{"formula": "tetragonal germanium disulphide(110)", "sg": "#122", "case": "thickness t = 9.8 Å", "xc": "PBE", "electron affinity [eV]": 4.60}
{"formula": "SiGeC2", "sg": "P-4m2", "case": "(100) surface, 4.7 Å film, hydrogen-capped", "xc": "PBEsol", "electron affinity [eV]": 2.32}
{"formula": "aluminium trichloride", "sg": "#12", "case": "two-dimensional (2D) nanosheet, 2-layer slab", "xc": "PBE+D3(BJ)", "electron affinity [eV]": 2.51}
{"formula": "SnPt3S8", "sg": "P-3m1", "case": "sheet, 2 layers", "xc": "LDA", "electron affinity [eV]": 4.94}
{"formula": "diamond cubic elemental silicon(001)", "case": "H-terminated 5.4 Å slab", "xc": "PBEsol", "electron affinity [eV]": 3.45}
{"formula": "ordered AlSe0.5S0.5", "case": "two-dimensional (2D) nanosheet", "xc": "revPBE+D3(BJ)", "remark": "doubtful", "electron affinity [eV]": 3.92}
{"formula": "InGaAlP3(010)", "sg": "#8", "case": "thickness t = 5.9 Å", "xc": "r2SCAN", "electron affinity [eV]": 4.79}
{"formula": "ordered SnS1.5Se0.5", "sg": "#8", "case": "two-dimensional (2D) nanosheet, 2-layer slab", "xc": "rev-vdW-DF2", "remark": "doubtful", "electron affinity [eV]": 5.70}
{"formula": "CaCl2-type calcium dibromide(001)", "sg": "#58", "case": "thickness t = 6.5 Å", "xc": "HSE06", "electron affinity [eV]": 1.83}
{"formula": "ScInO3(0001)", "sg": "#148", "case": "thickness t = 14.3 Å", "xc": "PBEsol", "electron affinity [eV]": 3.36}
{"formula": "baddeleyite-type hafnium(IV) oxide(010)", "case": "thickness t = 10.4 Å", "experimental value": "HfO2 (phase not stated): electron affinity 2.5 eV", "xc": "AM05", "electron affinity [eV]": 1.17}
{"formula": "zirconium triselenide", "sg": "#11", "case": "two-dimensional (2D) nanosheet, 2-layer slab", "xc": "r2SCAN+D3(BJ)", "electron affinity [eV]": 4.92}